DFT results

Formula, Symmetry, System, Method, Remark, Result
AgCuNiAl, F-43m, -, PBE, -, a-axis length 6.015 Å
(0001)-oriented hexagonal Na3P surface, P63/mmc, 13.2 Å film, HSE06@PBE, "doubtful: the k-mesh, or the interpolation on it, may be too coarse", calculated smallest direct gap 1.099 eV
tetragonal V2NbTaO10, P4, "Cl replacing O (Cl_O) (site 4 of 4), 1 in 20", PBEsol, "doubtful: the moment doesn't fit the electron count, so bands are partly filled on this k-mesh", total spin moment m_s of the cell 0.763 μB; maximum local spin moment 0.144 μB
(010)-oriented orthorhombic AlSc2Y2PN4 surface, Imm2, 4.5 Å film, SCAN, doubtful: it includes the strain energy of another functional's geometry, surface energy γ 1.10 J/m2
monoclinic Sn2CuAg5, Pm, -, PET-OMAD-S (machine-learned potential), -, K_0 96 GPa
orthorhombic ordered Ga0.8Al0.2Bi, Imm2, -, PET-OMat-S (machine-learned potential), -, cell volume per atom 33.8 Å3/atom
(010)-oriented orthorhombic NiGe surface, -, 6.9 Å film, r²SCAN, doubtful: it includes the strain energy of another functional's geometry, surface energy γ 1.61 J/m2
Zn4TeSeS2, P-42m, -, SCAN, -, CBM effective mass 0.16 m0